Computed values

AuAgTeS3 (space group #11) by HSE06 => calculated band gap 0.48 eV
C16H16O5 (space group #4) by r²SCAN+rVV10 => hole mass (at 2° from c) 8.0 m_e, hole mass (at 2° from the normal to the bc plane) 16 m_e, hole mass (along b) 20 m_e
ZnHf4GeC2 (space group #187) by r2SCAN => states at the Fermi level per eV per atom of its element (Hf 5d) 0.58, states at the Fermi level per eV per atom of its element (Zn 3d) 0.017, states at the Fermi level per eV per atom of its element (Ge 4s) 0.008, states at the Fermi level per eV per atom of its element (Ge 4p) 0.12, states at the Fermi level per eV per atom of its element (C 2p) 0.069
ZnAuCuPd (space group #216) by r2SCAN => reflectance (450 nm) 48 %, reflectance (550 nm) 61 %, reflectance (633 nm) 68 %, reflectance (650 nm) 69 %
YInGa2I6 (space group R3) by r²SCAN+rVV10 => mean Bader charge (Y) 1.96 e, mean Bader charge (In) 0.67 e, mean Bader charge (Ga) 0.56 e, mean Bader charge (I) -0.63 e
VTaBr6 (space group #162) by r²SCAN+U+rVV10 => electron effective mass 4.20 m_e
Li2CsSbS4 (space group #121) by r²SCAN+rVV10 => energy above hull 50 meV/atom, cohesive energy 3.38 eV/atom, density 3.13 g/cm³, formation energy with spin-orbit coupling -0.989 eV/atom
LaAuZn2Ga (space group Imm2) by r2SCAN => electrons per atom (filled shells, La 5d) 2.4, band centre from the Fermi level (filled shells, La 5d) -2.08 eV, electrons per atom (filled shells, La 4f) 0.2, band centre from the Fermi level (filled shells, La 4f) -1.67 eV, electrons per atom (filled shells, Au 5d) 9.6, band centre from the Fermi level (filled shells, Au 5d) -4.83 eV
C15H20ClNO3 (space group #2) by r²SCAN+rVV10 shifted to the HSE06 gap => refractive index at long wavelengths 1.72, electronic permittivity 2.95, refractive index at 589 nm 1.75, birefringence at long wavelengths 0.212, birefringence at 589 nm 0.242, Abbe number 29
CuPt-ordered GaInSb2 by r²SCAN+rVV10 => electrons per atom (filled shells, Sb 5s) 1.4, band centre from the Fermi level (filled shells, Sb 5s) -9.59 eV, electrons per atom (filled shells, Sb 5p) 3.4, band centre from the Fermi level (filled shells, Sb 5p) -2.85 eV
C10H10FN2O2V (space group #15) by r²SCAN+rVV10 => quadrupole coupling size (V) 12.3 MHz, highest NQR line (V) 2.64 MHz, field gradient Vzz (O) 6.03 ×10²¹ V/m², field gradient's asymmetry (O) 0.60, quadrupole coupling size (O) 3.73 MHz, highest NQR line (O) 1.05 MHz
NpCaCsBr6 (space group #163) by r²SCAN+U => energy above hull 25 meV/atom, density 3.74 g/cm³
CrAs (space group #194) by r2SCAN => unscreened plasma energy of free electrons 3.05 eV, least unscreened plasma energy over polarisations 2.76 eV, lowest plasmon 20.14 eV, sunlight absorbed by an opaque piece 54 %, daylight through a 10 nm film 30 %, width of hyperbolic range 0.00 eV
MoSnF5 (space group #15) by r²SCAN+U => mean spins with what they induce (Mo) 3 μB
Y4Sb2TeSe (space group #10) by r²SCAN+rVV10 => volume 28.0 Å³/atom
Sn3In3Au3Pd (space group #156) by r2SCAN => nearest neighbours (Pd–In) 2.72 Å, nearest neighbours (Pd–Sn) 2.72 Å, nearest neighbours (Pd–Au) 2.75 Å, nearest neighbours (Au–In) 2.77 Å, nearest neighbours (Au–Sn) 2.80 Å